First-principles data

1. a-InGaZnO$_{4}$ cooled at a rate of 270 × 10¹² K/s, O atom (bonded to 1 In and 2 Ga; 3.27 Å from the defect) at an O vacancy (charge 0; the missing O was bonded to 2 In and 2 Zn; nearest metals Zn at 1.5 Å, Zn at 1.9 Å, In at 1.9 Å, In at 2.4 Å and Ga at 3.5 Å): r²SCAN (remark: such values missed their lab check; a learned potential made the glass) ¹⁷O quadrupolar coupling constant C_Q 4.23 MHz, EFG tensor asymmetry 0.29